Simulation summary

- ordered Hf<sub>0.5</sub>Zr<sub>0.5</sub>O<sub>2</sub> (Pc), yttrium–vacancy defect pair (Y<sub>Hf</sub>–V<sub>O</sub>), an ordered alloy, in its lowest form at each charge: r²SCAN (remark: not checked against measurements) relaxation volume (charge 0) 4.8 Å³
- a-InZnO (In:Zn = 5:1), O atom (bonded to 4 In; 3.51 Å from the defect) at interstitial H (charge -1; as H on metal; nearest metals In at 1.9 Å, In at 1.9 Å, In at 3.2 Å, In at 3.2 Å and In at 3.5 Å): r²SCAN (remark: not checked against measurements; a learned potential made the glass; usually not the lowest form at this charge; includes a lasting rearrangement of the glass; without the cell's charged background, about 0.2 eV higher per unit of positive charge; with the core hole its sign may differ) initial-state O 1s binding-energy shift (relative to its element's mean in the defect-free film) 0.45 eV, initial-state O 1s binding-energy shift (relative to the same atom without the defect) -0.07 eV
- amorphous 3:1:1 indium-gallium-zinc oxide, In atom (bonded to 6 O; 3.72 Å from the defect) at an O vacancy holding one H (charge +1; as H on metal; the missing O was bonded to 4 In; nearest metals In at 2.1 Å, In at 2.3 Å, In at 2.3 Å, In at 2.5 Å and In at 3.1 Å): HSE06 on r2SCAN geometries (remark: such values missed their lab check, which had only other elements; a learned potential made the glass) quadrupole coupling C_Q of ¹¹⁵In -141 MHz
- ordered In<sub>0.25</sub>Al<sub>0.75</sub>P (P-43m), titanium on the aluminum site (Ti<sub>Al</sub>), an ordered alloy: HSE06 (remark: less sure for a partly filled d or f shell; the host's gap may be too narrow; this method missed its lab check) transition level above valence band (+1/0) 0.80 eV, transition level below conduction band (+1/0) 1.60 eV, transition level above valence band (0/-1) 1.99 eV, transition level below conduction band (0/-1) 0.42 eV